Calculated properties

| crystal | symmetry | system | functional | remark | result |
|---|---|---|---|---|---|
| zincite (OZn) | - | Ga incorporated on the Zn sublattice next to Cu incorporated on the Zn sublattice, charge +1, spin 1/2, about C1 symmetry, nucleus: Cu with 4 O at 1.91 to 2.20 Å, part of the defect and with the most spin | r2SCAN on HSE06 geometries | transition-metal guests' couplings missed their lab check; much of the isotropic part may be the PAW potential's error; the orbital term is left out, and may be large | isotropic ⁶³Cu hyperfine coupling a -219 MHz |
| amorphous Al2O3 on amorphous SiO2 | - | O atom (bonded to 1 H at 0.96 Å, 1 Si at 1.71 Å and 1 Al at 1.83 Å; bonded to the added H; 0.4 Å into the amorphous Al2O3 from the interface) at an O vacancy with added 2 H (charge +2; 0.4 Å into the amorphous Al2O3 from the interface) in a stack | r2SCAN ΔSCF on HSE06 geometries | atoms' shifts narrowly missed their lab check; one small model of the interface; includes a wider rearrangement of the stack | core-level O 1s binding-energy shift (relative to the mean line inside the amorphous Al2O3 without the defect) 3.31 eV |
| reaction Ru(PhEt)(chd)* → Ru(PhEt)* + chd* on Ru(0001) precovered with 7.5 O per nm² | - | 1.59 nm² cell, PhEt: ethylbenzene, chd: 1,3-cyclohexadiene | r2SCAN+rVV10//rev-vdW-DF2 | the same calculation in rev-vdW-DF2 missed its lab check on clean surfaces' barriers; the path may rise further; any barrier to entering the layer is left out; only an estimate, as no saddle converged | energy of the transition state relative to the gas-phase reactant -0.56 eV |
| amorphous In-Zn oxide (In:Zn = 2:1) | - | Zn atom (bonded to 4 O; 3.97 Å from the defect) at an O vacancy holding one H (charge +1; as H on metal; the missing O was bonded to 3 In; nearest metals In at 2.0 Å, In at 2.3 Å, In at 2.4 Å, In at 3.1 Å and In at 3.2 Å) | r²SCAN | such values missed their lab check; a learned potential made the glass; the structure isn't a minimum in HSE06 | quadrupole coupling C_Q of ⁶⁷Zn -12.0 MHz; field-gradient asymmetry η 0.47 |
| wurtzite GaN | P63mc | P on N's site next to interstitial F, net spin 1 μB at charge 0 and 0 μB at charge -1 | DD-r2SCAN | one charge is never the lowest (negative U); such values missed their lab check | emission width at 0 K (electron capture at charge 0) 0.54 eV; emission width at 0 K (hole capture at charge -1) 0.37 eV |
| IrCl3 adsorbed on Ir(111) precovered with 21.3 B per nm² | - | 1.03 nm² cell | optB88-vdW//rev-vdW-DF2 | the same calculation in rev-vdW-DF2 missed its lab check on clean surfaces; the surface itself rearranges; it may split as it lands; the search may have missed a lower arrangement of the layer | adsorption energy (negative if bound) -5.39 eV |
| N2OSi2 | Cmc21, #36 | N antisite on the O site next to Al incorporated on the Si sublattice, ground-state configuration in each charge state | DD-r2SCAN | the pair may not be bound; not checked against measurements | lowest principal value of the elastic dipole (positive if it expands the crystal) (charge -2, Fermi level at the valence band top) 5.8 eV; middle principal value of the elastic dipole (positive if it expands the crystal) (charge -2, Fermi level at the valence band top) 10.3 eV; highest principal value of the elastic dipole (positive if it expands the crystal) (charge -2, Fermi level at the valence band top) 19.1 eV |
| (101) facet of anatase TiO2, fluorinated with 10.3 F per nm² | - | ligand transfer F* + AlCl(CH3)2 → CH3* + AlFCl(CH3), which hands CH3 to a top Ti atom (originally bonded to 4 O and 2 F), 1.16 nm² surface cell | r2SCAN+rVV10 | - | Bader charge of the reacting Ti atom at the transition state 2.25 e; Bader charge of the reacting F atom at the transition state -0.86 e; Bader charge of the reacting Al atom at the transition state 2.43 e; Bader charge of the reacting C atom at the transition state -0.32 e |
| surface reaction CHCO_ads → CH_ads + CO_ads over Rh(100) | - | - | RPBE//rev-vdW-DF2 | - | activation barrier from the adsorbed reactant 0.30 eV |
| CoSi2(111) (bare, Si-Co-Si termination) | - | Cl atom (bonded to W, and to Si of the surface; one of 3 alike) of intact adsorbed WCl5, surface concentration Γ = 0.91 nm⁻² | r2SCAN ΔSCF on r2SCAN+rVV10 geometries | not checked against measurements; may be in another magnetic state; at best metastable, as a reacted form is lower | core-level Cl 2p3/2 binding-energy shift (relative to Cl bonded to H in gaseous HCl, after adding the adsorbate-free surface's work function) -3.50 eV; initial-state part of the Cl 2p3/2 shift (relative to Cl bonded to H in gaseous HCl, after adding the adsorbate-free surface's work function) 1.17 eV; final-state (screening) part of the Cl 2p3/2 shift (relative to Cl bonded to H in gaseous HCl, after adding the adsorbate-free surface's work function) -4.67 eV |
| β-Si3N4(0001) slab capped with 6.0 NH2/nm² and 6.0 NH/nm² | - | etch step (*N)Si(OH)3 + H2O(g) → *NH + Si(OH)4(g) (H2O breaking the last Si-N back bond, with a neighbouring group of the surface as the proton's relay; once the site has reacted with 2 H2O), 1.50 nm² surface cell | transition-state theory on HSE06-D3(BJ)//r2SCAN+rVV10 with a CCSD(T) cluster correction | r2SCAN+rVV10 missed its lab check on barriers; a lower path may exist | log10 of the rate of crossing the barrier in s⁻¹ (from the gas at 1 Torr, per free site, 25 °C) -18.2; log10 of the rate of crossing the barrier in s⁻¹ (from the gas at 1 Torr, per free site, 250 °C) -8.3; log10 of the rate of crossing the barrier in s⁻¹ (from the gas at 1 Torr, per free site, 600 °C) -2.8; log10 of the rate constant of crossing the barrier in s⁻¹ (from the adsorbed state, 25 °C) -15.5; log10 of the rate constant of crossing the barrier in s⁻¹ (from the adsorbed state, 250 °C) -2.2; log10 of the rate constant of crossing the barrier in s⁻¹ (from the adsorbed state, 600 °C) 5.0 |
| α-AlF3(01-12) with an added AlF3 monomer | - | reaction Al(OiPr)3* → Al(OiPr)3(g) at the added Al atom (originally bonded to 5 F), 1.92 nm² surface cell | ωB97M-V//r2SCAN+rVV10 | not checked against measurements | desorption energy of the etch product 4.94 eV |
| reaction CoCp2(g) + 5/7 (CH3)3CNH2(g) → Co(s) + 15/7 CpH(g) + 5/7 CH3C(CH2)NH2(g) | - | - | rev-vdW-DF2 | this method missed its lab check, putting depositions too far uphill | electronic reaction energy 0.94 eV; reaction free energy with each gas at 1 bar (200 °C) -0.04 eV; reaction free energy with each gas at 1 bar (300 °C) -0.23 eV; reaction free energy with each gas at 1 bar (400 °C) -0.41 eV |
| Si0.5Ge0.5(001)-(2×1) at the Si in-plane lattice parameter (ε = −2.0%), otherwise clean | - | reaction SH* → S* + H* (decomposition of an adsorbed fragment; the group's H moves to a surface Si atom that is two bonds from its site) at the two atoms of one dimer (Si-SH and Si-H), 2.36 nm² surface cell | transition-state theory on r2SCAN+rVV10 | this method missed its lab check on barriers; one random arrangement of the alloy; the reference surface relaxed to a lower form | log10 of the rate constant of crossing the barrier in s⁻¹ (400 °C) 8.2; log10 of the rate constant of crossing the barrier in s⁻¹ (600 °C) 9.2; log10 of the rate constant of crossing the barrier in s⁻¹ (800 °C) 9.8; log10 of the rate constant of crossing the barrier in s⁻¹ (1000 °C) 10.2 |
| rock salt ZnO with Na on 25% of the cation sites and Al on 25% of the cation sites | - | stress-free, one quasi-random Zn24Na12Al12O48 cell | r2SCAN+rVV10 | - | effective coordination number of Zn 5.4; mean bond length of Zn 2.104 Å; effective coordination number of Al 5.4; mean bond length of Al 1.926 Å; effective coordination number of Na 5.8; mean bond length of Na 2.263 Å |
| amorphous Ga-Zn mixed oxide with a molar Ga-to-Zn ratio of 1:1 | - | O atom (bonded to 2 Ga and 1 Zn; to 3 Ga and 1 Zn without the defect; 3.12 Å from the defect) at an O vacancy (charge +2; the missing O was bonded to 2 Ga and 1 Zn; nearest metals Zn at 1.6 Å, Ga at 2.2 Å, Ga at 2.6 Å, Zn at 3.2 Å and Ga at 3.3 Å) | HSE06 on r2SCAN geometries | such values missed their lab check; a learned potential made the glass; includes a lasting rearrangement of the glass | quadrupole coupling C_Q of ¹⁷O 4.15 MHz |
| AuAl2 | Fm-3m | Mn migration by the vacancy mechanism, on Al's site, paired with a vacancy of Al | PBEsol on r2SCAN geometries | not checked against measurements; activation energies built on it missed their lab check | migration barrier (in all three dimensions) 0.96 eV; top of the highest hop in which the guest moves (above the lowest guest-vacancy pair) 0.96 eV |
| theta-Al2O3 | - | Al monovacancy next to Y incorporated on the Al sublattice, ground-state configuration along the migration path | PBEsol | a rival form or path lies close; not checked against measurements | relaxation volume (charge -3, Fermi level at the valence band top) 11.2 Å³; relaxation volume (charge -3, Fermi level at the conduction band bottom) -10.3 Å³ |
| the reaction Ni(CH3CH(CH2)CH3)(tmeda)Cl* + H* → Ni(tmeda)Cl* + CH3CH(CH3)CH3* on Al-terminated NiAl(100) | - | tmeda: tetramethylethylenediamine | harmonic transition-state theory on r2SCAN+rVV10//rev-vdW-DF2 | the same calculation in rev-vdW-DF2 missed its lab check on barriers; a lower path, on which other bonds change too, may exist; the barrier may be far too high, as the path may not begin at the reactant's lowest pose; only an estimate, as no saddle converged | log10 of the forward rate constant in s⁻¹ (200 °C, per site at unit coverages) 2.3; log10 of the forward rate constant in s⁻¹ (300 °C, per site at unit coverages) 4.2; log10 of the forward rate constant in s⁻¹ (400 °C, per site at unit coverages) 5.6; log10 of the backward rate constant in s⁻¹ (300 °C, per site at unit coverages) -19.4 |
| slab model of the orthorhombic Pca21 Hf0.5Zr0.5O2 (111) surface (free-standing, 2 cation layers) | - | Ps along c, interleaved Hf and Zr atomic layers, each surface carrying 4 H2O and the positive one donating 1 H⁺ to the negative one, counts per 45 Å² cell | PBEsol on r2SCAN+rVV10 geometries | not checked against measurements; some molecules are loosely bound and turn easily; sensitive to the arrangement of H | vacuum level at the polarization's positive face minus that at its negative face 0.73 eV |
| amorphous indium gallium zinc oxide with an atomic ratio of In:Ga:Zn = 1:3:2 | - | Zn atom (bonded to 4 O at 1.92 to 2.01 Å), no defects, quench #8 | r2SCAN with semicore states | such values missed their lab check; a learned potential made the glass | quadrupole coupling C_Q of ⁶⁷Zn 8.4 MHz |
| monoclinic HfO2(001)/amorphous SiO2 stack | - | Si atom (bonded to 3 O at 1.62 to 1.71 Å and 1 Si at 2.36 Å; 1.4 Å from the defect's centre; 1.5 Å into the amorphous SiO2 from the interface) at an O vacancy (charge 0; 2.0 Å into the amorphous SiO2 from the interface) in a stack | PBEsol ΔSCF on HSE06 geometries | atoms' shifts narrowly missed their lab check; one small model of the interface; the frozen core made Si's shifts 12% too large in test molecules | core-level Si 2p binding-energy shift (relative to the same atom without the defect) -0.95 eV; initial-state part of the Si 2p shift (relative to the same atom without the defect) -0.49 eV; final-state (screening) part of the Si 2p shift (relative to the same atom without the defect) -0.46 eV |
| O4SiZr | I41/amd, #141 | P incorporated on the Si sublattice next to La incorporated on the Zr sublattice, charge 0, atom: O with 1 P at 1.55 Å and 2 Zr at 2.22 to 2.31 Å, 1.5 Å from the defect | r2SCAN ΔSCF | such values missed their lab check | core-level O 1s binding-energy shift (relative to the perfect crystal) 1.06 eV; initial-state part of the O 1s shift (relative to the perfect crystal) 0.85 eV; final-state (screening) part of the O 1s shift (relative to the perfect crystal) 0.21 eV |
| amorphous Ga-Zn oxide (Ga:Zn = 2:1) | - | Ga atom (neighbours O at 1.81, 1.82, 1.82 and 1.85 Å; nearest metal Zn at 3.14 Å), defect-free, quenched sample 5 | r2SCAN ΔSCF | not checked against measurements; a learned potential made the glass | core-level Ga 2p binding-energy shift (relative to its element's mean in the defect-free film) -0.27 eV |